First-principles data

GGA-PBEsol run on Mn at the [1-100](11-24) STGB in hcp Ru (tilt axis [1-100], boundary plane (11-24)), 0.65 nm² per solute atom (remark: the same calculation in r2SCAN missed its lab check) finished: E_seg,min (from a bulk Ru substitutional site, negative if bound) = 0.01 eV